First-principles data

* low-density amorphous InGaZnO$_{4}$ (5.53 g/cm³) containing one interstitial O$_{2}$ molecule, site bordering a void, geometry at charge 0: spin-triplet O$_{2}$, one O without metal bonds, the other with d(O–Zn) = 2.38 Å: HISS (remark: a learned potential made the glass; not checked against measurements, and a related check on crystals missed; one site in one model) effective correlation energy U 0.47 eV